Task: estimate the PBEsol+U result for Mn2Ta2O7 (space group Fd-3m, cubic) (spins ferromagnetic).
Answer: magnetic moment 0.91 μB per atom